Computed values

DFT-LDA run on magnesium metagermanate in P4mm, No. 99 (remark: doubtful: it includes the strain energy of another functional's geometry) finished: E_f = -2.10 eV/atom [measured: MgGeO3 (phase not stated): formation enthalpy -1208.3 kJ/mol, or -2.5046 eV/atom (298 K)]
AM05 run on In2LiAgTe4 in Aem2, No. 39 (remark: doubtful: it includes the strain energy of another functional's geometry) finished: E_f = -0.39 eV/atom